Computed values

1. tetragonal Zr2TaRu5Si2 [P4/mbm], P in dilute solid solution: r2SCAN meta-GGA (remark: it replaces Si; with a chemical potential of -1.73 eV for the replaced atom) heat of solution from its element -1.83 eV
2. tetragonal RuO2 [P42/mnm], Si in dilute solid solution: r2SCAN meta-GGA (remark: it replaces Ru; with a chemical potential of -1.38 eV for the replaced atom) heat of solution from its element -5.57 eV